Computed values

compound & space group & functional & superconducting temperature by isotropic Eliashberg theory in r2SCAN [K] \\
\hline
AlB2-type VB2 & P6/mmm & isotropic Eliashberg theory in r2SCAN & 0.0 \\